Calculated properties

crystal, case, method, remark, result
α-cristobalite SiO2(101) slab with 4.9 surface NH2 sites per nm², "reaction N-H* + SiCl4 → N-SiCl3* + HCl (first ligand exchange), 1.63 nm² cell", RPBE//r²SCAN+rVV10, "not checked against measurements; the surface is metastable, as it has a lower form", "E_ads before reaction (negative = bound) 0.67 eV; reaction energy after byproduct desorption, relative to the separated reactants 0.37 eV; ΔE from infinitely separated reactants to infinitely separated products for the best of the sites tested 0.40 eV; energy of the adsorbed products relative to the separated reactants, prior to desorption 0.68 eV; volatile by-product desorption energy -0.32 eV"
clean Si(001)-(2×1), "reaction H2O(g) → OH* + H* (dissociative adsorption; OH goes to the Si atom and H to the Ge atom) at neighbouring atoms of two dimers in one row (bare Si and bare Ge), 2.36 nm² cell", rev-vdW-DF2//r²SCAN+rVV10, not checked against measurements; the adsorbed state is at another site, reactant adsorption energy (negative if bound) -0.80 eV
F/Si(100)-(2×1) with F-Si-Si-F dimers, "etch step (*O)(*Si)(*SiF)SiF + HF(g) → (*O)(*SiF)SiF2 + *SiH (HF breaking the Si-Si back bond; O inserted in one of its back bonds), 1.18 nm² cell", rev-vdW-DF2//r²SCAN+rVV10, not checked against measurements, E_ads of the reactant (negative if bound) -0.39 eV; energy of the product state with respect to the non-interacting reactants -1.29 eV
non-crystalline HfO2 with 6.7 F atoms per square nanometre, "etch step *HfF4 + HF(g) → *HfF4-F + H (on 1 O) (HF splitting its H-F bond), at a site where one Hf atom starts bonded to O at 1.96, O at 2.03, O at 2.03, F at 2.16, F at 2.18, F at 2.25, F at 2.43 Å, 1.19 nm² cell", r²SCAN+rVV10, "not checked against measurements; one patch of a glass that a learned potential made; one site of one small amorphous model; the surface is metastable, as it has a lower form", reactant adsorption energy before reaction (negative means binding) -1.16 eV
hydrogen-terminated germanium (111) with one Ge-H bond per top-layer atom, "etch step (*Ge)SiH2F + H(g) → *Ge• + SiH3F(g) (H• breaking the last Si-Ge back bond, from the Si side), 1.25 nm² cell", r²SCAN+rVV10, not checked against measurements, E_ads of the reactant (negative if bound) -0.06 eV; reaction energy ΔEr (free reactants → free products) -1.22 eV; ΔE (separated reactants → adsorbed products) -1.43 eV; desorption energy E_des of the volatile product 0.21 eV
"bilayer-stepped 4H-SiC(000-1), otherwise H-saturated", "reaction PH3(g) → PH2* + H* (dissociative adsorption; PH2 goes to the Si atom and H to the C atom) at an atom of a step's edge and a top atom bonded to it (bare Si and bare C), 2.62 nm² cell", ωB97M-V//r²SCAN+rVV10, not checked against measurements, "reactant adsorption energy (negative if bound) -0.79 eV; overall reaction energy, from the separated reactants to the product -2.98 eV"
β-Si3N4(0001) with 6.0 NH2 and 6.0 NH per nm², "reaction N-SiH2(NEt2)* + H → N-SiH2* + HNEt2 (ligand's removal by a hydrogen atom; following N-H* + SiH2(NEt2)2 → N-SiH2(NEt2)* + HNEt2; the grafted Si is bonded to one NH of the surface), 1.50 nm² cell", rev-vdW-DF2//r²SCAN+rVV10, not checked against measurements, "reactant adsorption energy (negative if bound) -0.05 eV; net reaction energy including product desorption, from separated reactants to separated products -0.29 eV"
fluorine-modified bixbyite Y2O3(111) with bridging fluorine at an areal density of 3.1 atoms/nm², "etch step *YF2 + HCl(g) → *YF2-Cl + H (on 1 O) (HCl splitting its H-Cl bond), 1.94 nm² cell", HSE06-D3(BJ)//r²SCAN+rVV10, not checked against measurements, E_ads of the reactant (negative if bound) -0.46 eV; energy of the product state with respect to the non-interacting reactants -1.85 eV